Computed values

At the GGA-PBEsol level, a Cu atom occupying a Ta lattice site in C15 TaCr2 (1 in 8) shows a density of states within about 0.4 eV of the Fermi level of 0.857 states/eV per atom.
According to GGA-PBEsol, Sr14CaMg (P4/mmm) has a density of states within about 0.4 eV of the Fermi level of 1.310 states/eV per atom.
According to GGA-PBEsol, a neutral W-on-Mo antisite defect in TaVW4Mo2 (P-4m2) (32-atom cell) has a density of states within about 0.4 eV of the Fermi level of 0.452 states/eV per atom.
At the r2SCAN+SOC level, Zr2V3W (R-3m) shows a density of states within about 0.4 eV of the Fermi level of 1.347 states/eV per atom.